Computed values

compound & space group & system & method & remark & result \\
\hline
TaIr₅Al₄ & P4/mmm, no. 123 & Ti dopant on a Ta site, 1/4 substitution & r²SCAN+D3(BJ) & doubtful & density of states within about 0.4 eV of the Fermi energy 0.206 states/eV per atom \\
MgIn₂VO₆ & R3, no. 146 & neutral antisite vanadium on the Mg sublattice, 40-site supercell, all Δμ = 0 relative to the elemental phases & LDA & doubtful: it includes the strain energy of another functional's geometry & defect formation enthalpy ΔHf 1.6 eV \\
ZrCo4Au & F-43m & neutral Au vacancy, 24-atom cell & r²SCAN+rVV10 & doubtful & total spin magnetic moment of the cell 23.57 Bohr magnetons \\
Ca4IrO6 & R-3c & Sn substituting for Ir, 1 in 4 & r²SCAN & - & total spin magnetic moment of the cell 3 Bohr magnetons; maximum local spin moment 0.573 Bohr magnetons \\
Cu2ZnBr4 & I-42m & - & MACE-MPA-0 (machine-learned potential) & without LO-TO splitting & maximum zone-center phonon frequency (no LO-TO splitting) 187 1/cm \\
Sn2PtS6 & C2/m & sheet, 1 layer & LDA & - & hole effective mass (harmonic mean over directions) 0.496 m0 \\
Zr₃Co₂In₃ & P31m, no. 157 & - & LDA & - & density of states within about 0.4 eV of the Fermi energy 0.632 states/eV per atom \\
SrTiIr & P4/nmm, no. 129 & Mo dopant on a Ti site, 1/8 substitution & r²SCAN & - & density of states within about 0.4 eV of the Fermi energy 0.869 states/eV per atom \\